Calculated properties

DFT (r2SCAN) predicts that Cd3Zn5S6Te2 in P3m1, No. 156 ((0001) biaxial strain, ε_∥ = +1.6%, ε_⊥ = 0) has an energy difference ΔE with respect to the unstrained lattice of 5.189 meV per atom and an average in-plane stress (tensile positive) of 2.095 GPa.

r2SCAN+D3(BJ) predicts that SnBiSe3 in R-3 (-1.6% biaxial strain in the (0001) plane) has an energy difference ΔE with respect to the unstrained lattice of 4.089 meV per atom and an average in-plane stress (tensile positive) of -1.391 GPa.

rVV10 predicts that C6H11NO5 in P1 (+1.5% uniaxial strain along [010], other dimensions held) has an energy difference ΔE with respect to the unstrained lattice of 0.289 meV per atom and a uniaxial normal stress (compression negative) of 0.731 GPa.

DFT (r2SCAN) predicts that AlTeS in P2_1/c, No. 14 (+3% shear deformation between [010] and [001]) has an energy difference ΔE with respect to the unstrained lattice of 5.623 meV per atom and a τ of 2.610 GPa.

MACE-MPA-0+D3(BJ) (machine-learned potential) gives La3AsS3 in P2_1/m, No. 11 (+1.6% [001] uniaxial strain) an energy difference ΔE with respect to the unstrained lattice of 1.521 meV per atom and a uniaxial normal stress (compression negative) of 1.092 GPa.

SevenNet-l3i5+D3(BJ) (machine-learned potential) predicts that Zn2HgTe3 in P1, No. 1 (under uniaxial strain of +2.4% in the [001] direction, other dimensions fixed) has an energy difference ΔE with respect to the unstrained lattice of 3.521 meV per atom and a uniaxial normal stress (compression negative) of 1.696 GPa.

PET-OMat-S+D3(BJ) (machine-learned potential) gives LaH2Br in R-3m, No. 166 (+2.25% shear deformation between [11-20] and [0001]) an energy difference ΔE with respect to the unstrained lattice of 0.314 meV per atom and a τ of 0.236 GPa.

MACE-MPA-0 (machine-learned potential) predicts that Mn6B2Si in Immm, No. 71 (under biaxial strain of -1.6% in the (100) plane) has an energy difference ΔE with respect to the unstrained lattice of 5.629 meV per atom and an average in-plane stress (tensile positive) of -5.980 GPa.